Simulation summary

SrAlSi (I41md) / r2SCAN / E_f -0.42 eV/atom
PtCs2Po2 (Immm) / r2SCAN+rVV10 / E_f -0.79 eV/atom
Mn2La2C3 (C2/m) / r2SCAN / E_f -0.21 eV/atom
Al2Cu2La (I4/mmm) / r2SCAN / E_f -0.37 eV/atom
IrICl2 (P-1) / r2SCAN+rVV10 / E_f -0.57 eV/atom
InTiZr2N (P4/mmm) / r2SCAN / E_f -1.02 eV/atom
Al4Au3Ca2Ge2 (Cmmm) / r2SCAN / E_f -0.63 eV/atom
Ta2RaRb2O7 (I4/mmm) / r2SCAN / E_f -2.92 eV/atom
Bi2Mg2Sr (C2/m) / r2SCAN+rVV10 / E_f -0.66 eV/atom
CsInPuSe3 (P21/m) / r2SCAN+rVV10 / E_f -1.39 eV/atom
Ag2SnV3S6 (P-62m) / r2SCAN / E_f -0.77 eV/atom
Sn2Au7Ge2 (C2/m) / r2SCAN / E_f 0.06 eV/atom
Sn6Fe6Tb (Cmcm) / r2SCAN / E_f -0.08 eV/atom
ZnTe2O5 (Pbcn) / r2SCAN / E_f -1.21 eV/atom
AuSe6Cl2 (P-1) / r2SCAN+rVV10 / E_f -0.14 eV/atom
Rb2OsBr4F2 (C2/m) / r2SCAN+rVV10 / E_f -1.57 eV/atom
CrAsS4 (C2/m) / r2SCAN+rVV10 / E_f -0.45 eV/atom
Ru2YGe2B (P4/mmm) / r2SCAN / E_f -0.56 eV/atom
Ag2LaSr (P4/mmm) / r2SCAN / E_f -0.26 eV/atom
Cu2Pd5La4 (P2/m) / r2SCAN / E_f -0.69 eV/atom
BiSn2Ga (P4/mmm) / r2SCAN+rVV10 / E_f 0.21 eV/atom
Al4La3 (Cmcm) / r2SCAN / E_f -0.43 eV/atom
Pt2Ca3Ge2 (Pbcm) / r2SCAN / E_f -0.98 eV/atom
Re3S4Br (P21/c) / r2SCAN / E_f -0.68 eV/atom
GaTb (Cmcm) / r2SCAN / E_f -0.75 eV/atom
Fe6BP (C2) / r2SCAN / E_f -0.20 eV/atom
V2AuS4 (Imm2) / r2SCAN / E_f -0.90 eV/atom
ZrCuNaCl6 (P-31c) / r2SCAN+rVV10 / E_f -1.80 eV/atom
Ga3Cu8Ca3 (C2/m) / r2SCAN / E_f -0.21 eV/atom
FeZr6As2 (P-62m) / r2SCAN / E_f -0.71 eV/atom
VO (Pmmn) / r2SCAN+U / E_f -2.12 eV/atom; vs measured: VO (face-centred cubic, Fm-3m): formation enthalpy -431.8 kJ/mol, or -2.238 eV/atom (298 K)
ThAs (Pm-3m) / r2SCAN / E_f -1.25 eV/atom